Computed values

According to GGA-PBEsol, RuNi2Si6 (P-3m1) has a density of electronic states g(E) within roughly 0.2 eV on either side of the Fermi level of 0.245 states/eV per atom.
According to GGA-PBEsol, Cs3LuCl3Br3 (R3m) has a V/N of 41.6 Å³/atom.
According to GGA-PBE, BaNi9P5 (P63/mmc) has a V/N of 13.3 Å³/atom.
At the GGA-PBEsol level, AuMnP (P-62m) shows a mass per unit volume of 10.34 g/cm3, a mean NN distance of 2.403 Å, a unit-cell parameter a of 6.742 Å, a length of lattice vector c of 3.460 Å and an average distance from the Au site to its 4 nearest neighbors of 2.514 Å.
According to GGA-PBEsol, ordered Ga0.5Al0.5P (P-4m2) has a lowest optical phonon frequency at Γ (imaginary shown as negative) of 116.8 cm-1.
At the PBE+U level, NaMnSbO4 (P4322) shows a formation energy from the elements of -2.00 eV per atom.
According to HSE06@PBE, an isolated sheet of MoTe2 has a calculated min. direct gap of 1.578 eV.
At the PBE+D3(BJ) level, TaW3S6Te2 (P3m1) (remark: doubtful) shows a density of electronic states g(E) within roughly 0.4 eV on either side of the Fermi level of 0.238 states/eV per atom.
At the r2SCAN+rVV10 level, BiSb (P4/mmm) shows a density of electronic states g(E) within roughly 0.2 eV on either side of the Fermi level of 0.508 states/eV per atom and an average band velocity magnitude at EF of 14.46 10⁵ m/s.
According to r2SCAN+D3(BJ), ordered InTe0.5Se0.5 (P-6m2) has a V/N of 32.8 Å³/atom.
According to GGA-PBEsol, MgSn2O3 (Cmc21) has a formation energy from the elements of -1.67 eV per atom.
According to PBEsol0, Cd2ZnSSe2 (I-4m2) has a calculated band gap of 2.25 eV.